First-principles data

We ran DFT-PBE on substitutional P on the O site (PO) (5-fold site) in ordered Rb0.5Na0.5HO (space group Pm, no. 6) (biaxially strained by +1% in the ordered crystal's own (001) plane, 1 out of 12) and found that its substitution energy E_sub is 4.22 eV.